{"compound": "tetragonal CoNiTa", "space_group": "I4mm", "method": "DFT (r2SCAN)", "magnetic moment per atom [μB/atom]": 0.2}
{"compound": "hexagonal WO3", "space_group": "P6/mmm", "system": "Hf substituting for W, 16.7% Hf", "method": "DFT (r2SCAN)", "remark": "doubtful", "per-atom volume change ΔV/V0 [%]": 4.088}
{"compound": "Mg12In3Ga", "space_group": "P4/mmm", "method": "hybrid DFT (HSE06)", "remark": "doubtful", "DOS within ~0.4 eV of EF [states/eV per atom]": 0.332}
{"compound": "NiCuIn4", "space_group": "P4/mmm", "method": "DFT (LDA)", "remark": "doubtful: it includes the strain energy of another functional's geometry", "formation energy from the elements [eV atom⁻¹]": -0.1}
{"compound": "monoclinic AuZn5(100) surface", "space_group": "P21/m", "system": "7.7 Å film", "method": "r2SCAN+SOC", "DOS within ~0.2 eV of EF [states/eV per atom]": 0.346}
{"compound": "trigonal NbGe2 (niobium digermanide)", "space_group": "P3212", "system": "substitutional platinum on the germanium site, 1 in 18", "method": "hybrid DFT (HSE06)", "substitutional energy [eV]": 0.2}
{"compound": "tetragonal CuRhRu4Ti6", "space_group": "I4/mmm", "method": "DFT (r2SCAN)", "atomic volume [Å³ per atom]": 14}
{"compound": "Pd2Si", "space_group": "P31m", "method": "hybrid DFT (HSE06)", "DOS within ~0.4 eV of EF [states/eV per atom]": 0.176}
{"compound": "hexagonal MoN2V(11-20) surface", "space_group": "P-6m2", "system": "4.2 Å film", "method": "hybrid DFT (HSE06)", "calculated VBM–CBM gap [eV]": 0.0}
{"compound": "orthorhombic Mo2TaW(010) surface", "space_group": "Immm", "system": "11.2 Å film", "method": "DFT-PBEsol", "work function Φ [eV]": 4.7}
{"compound": "Heusler Co2GaNb", "method": "DFT (r2SCAN)", "DOS within ~0.2 eV of EF [states/eV per atom]": 0.208, "mean magnitude of the group velocity on the Fermi surface [10⁵ m/s]": 4.620, "spin polarization near the Fermi level [%]": 98.40, "largest local spin magnetic moment μ_spin [μB]": 1.168}
{"compound": "LaY2AlO6", "space_group": "R3", "method": "DFT-PBEsol", "reciprocal of the direction-averaged inverse hole effective mass [m_e]": 1.467, "GH [GPa]": 68.17, "Young's modulus (Voigt–Reuss–Hill average) [GPa]": 177.6, "elastic stiffness coefficient c11 [GPa]": 291.2, "elastic stiffness coefficient c12 [GPa]": 117.5, "elastic stiffness coefficient c13 [GPa]": 79.93}
{"compound": "monoclinic Al3CoCu2LiScZr", "space_group": "Pm", "method": "DFT-PBEsol", "DOS within ~0.4 eV of EF [states/eV per atom]": 0.720}
{"compound": "Y2AuZn5", "space_group": "P21/m", "system": "neutral Zn vacancy (5-fold site), 32-atom cell, from the pure elements", "method": "BLYP", "remark": "doubtful: it includes the strain energy of another functional's geometry", "formation energy E_f [eV]": 0.9}
{"compound": "tetragonal CrKNa2O4", "space_group": "I-42m", "system": "substitutional barium on the potassium site, 1 in 4", "method": "AM05", "DOS within ~0.4 eV of EF [states/eV per atom]": 0.329, "spin polarization near the Fermi level [%]": 99.50, "total spin moment ms of the cell [μB]": 4.999, "largest local spin magnetic moment μ_spin [μB]": 1.129}
{"compound": "tetragonal ordered Mg0.25Cd0.25Hg0.5S", "space_group": "I-42m", "method": "DFT-PBEsol", "bulk modulus B0 [GPa]": 60}
{"compound": "monoclinic B2Ba2CaS6", "space_group": "C2/m", "method": "SevenNet-l3i5 (machine-learned potential)", "bulk modulus B0 [GPa]": 34}
{"compound": "monoclinic IrO4Sc", "space_group": "P21/c", "system": "substitutional palladium on the iridium site, 1 in 8", "method": "DFT-PBEsol", "remark": "doubtful: the cell isn't fully relaxed", "substitutional energy [eV]": 1.4}
{"compound": "orthorhombic CrRh5V2", "space_group": "Amm2", "method": "DFT (r2SCAN)", "remark": "not the ground state", "atomic volume [Å³ per atom]": 13}
{"compound": "TiFePt2", "space_group": "I4/mmm", "system": "(100) surface, 5.8 Å film", "method": "DFT (r2SCAN)", "remark": "doubtful", "average nearest-neighbor distance [angstrom]": 2.688, "film thickness measured between the outermost atomic centers [angstrom]": 3.964, "smallest interatomic separation [angstrom]": 2.672}
{"compound": "monoclinic As3GeInZn(010) surface", "space_group": "Cm", "system": "8.2 Å film", "method": "SOGGA", "ionization energy [eV]": 4.8}
{"compound": "orthorhombic BeS2Zn(100) surface", "space_group": "Pna21", "system": "9.3 Å film", "method": "SCAN+rVV10", "calculated VBM–CBM gap [eV]": 3.6}
{"compound": "orthorhombic Ca2O4SrZn", "space_group": "Cmcm", "method": "DFT (r2SCAN)", "formation energy from the elements [eV atom⁻¹]": -2.7}
{"compound": "monoclinic Ni3W4(010) surface", "space_group": "Cm", "system": "4.0 Å film", "method": "WC", "remark": "doubtful: the cell's symmetry or starting geometry may have kept it from a lower structure", "work function Φ [eV]": 4.0}
{"compound": "MgPb2SSe2", "space_group": "Imm2", "method": "r2SCAN+SOC", "remark": "doubtful: it includes the strain energy of another functional's geometry", "formation energy from the elements [eV atom⁻¹]": -0.8}
{"compound": "tetragonal CaIrSn3(100) surface", "space_group": "I4mm", "system": "9.5 Å film", "method": "DFT-PBEsol", "γ_surf [J/m²]": 0.7}
{"compound": "trigonal ordered Hf0.5Ti4.5Ge3", "space_group": "P312", "system": "neutral titanium vacancy defect (site 4 of 4), 32-atom cell", "method": "DFT (r2SCAN)", "DOS within ~0.4 eV of EF [states/eV per atom]": 0.696}
{"compound": "rhombohedral ordered In0.2Ga0.2Al0.6Sb(11-20) surface", "space_group": "R3m", "system": "6.6 Å film", "method": "HISS", "ionization energy [eV]": 5.4}
{"compound": "ScZrN2", "space_group": "R-3m", "method": "PET-OMAD-S (machine-learned potential)", "lowest Γ-point phonon frequency excluding acoustic modes (imaginary reported as negative) [1/cm]": 208.9}
{"compound": "SrIrZnSn", "space_group": "R3m", "system": "(11-20) surface, 6.6 Å film", "method": "hybrid DFT (HSE06)", "remark": "doubtful: it includes the strain energy of another functional's geometry", "γ_surf [J/m²]": 0.9}
{"compound": "Sc2ZrCo3", "space_group": "P4/mmm", "system": "(110) surface, 8.8 Å film", "method": "HSEsol", "DOS within ~0.2 eV of EF [states/eV per atom]": 0.441, "spin polarization near the Fermi level [%]": 12.68, "largest local spin magnetic moment μ_spin [μB]": 1.675}
{"compound": "trigonal ordered Hf0.25Zr0.75Sb0.5P0.5", "space_group": "P3m1", "method": "DFT-PBEsol", "calculated VBM–CBM gap [eV]": 0.0}